Simulation summary

* gaseous Mo(C2H4)(CO)⁻, doublet, anion of: carbonyl(ethylene)molybdenum: PBE0-D3(BJ)//ωB97X-D3(BJ) (remark: a ground state's spin is unsure) electronic energy of the sextet relative to the doublet 0.05 eV, relative electronic energy of the quartet state (doublet = 0) -0.03 eV
* gaseous Mn(EtCp)2, name: bis(ethylcyclopentadienyl)manganese: ωB97M-V//ωB97X-D3(BJ) (remark: a ground state's spin is unsure) electronic energy of the sextet relative to the doublet 0.11 eV